DFT results

β-NaBH4 [P42/nmc], (110) facet, 9.0 Å film by HSE (remark: doubtful: two programs disagree under PBEsol) → distance between the film's outermost nuclei 7.662 Å
yttrium copper silicide (YCuSi) [P-6m2], (11-20) facet, 16.3 Å film by HSE (remark: doubtful: it includes the strain energy of another functional's geometry) → surface energy 1.6 J/m²
Cd5SSe4 [I-4m2], (100) facet, 8.5 Å film by HISS → ionization potential 6.6 eV
AgCu2Al [P4mm], (110) surface, 6.5 Å film by GGA-PBEsol (remark: doubtful: the k-mesh, or the interpolation on it, may be too coarse) → density of states within about 0.2 eV of the Fermi level 0.293 states/eV per atom
In2Si2O7 [C2/m], Ge substituting for O (site 3 of 3), 1 in 28 by HSE (remark: doubtful: the cell isn't fully relaxed) → theoretical widest gap near the Fermi level 2.196 eV, theoretical gap between filled and empty levels 2.196 eV
strontium iridium silicide (SrIr2Si2) [P4/nmm] by GGA-PBEsol → formation energy -0.8 eV per atom
intermetallic Co7Cu [R-3m] by LDA → density of states within about 0.4 eV of the Fermi level 1.176 states/eV per atom, spin polarisation near the Fermi level -53.38 %, largest spin moment on one atom 1.597 μB
CaMnF6 [C2/m], (010) surface, 14.3 Å film by LDA → electron affinity 6.5 eV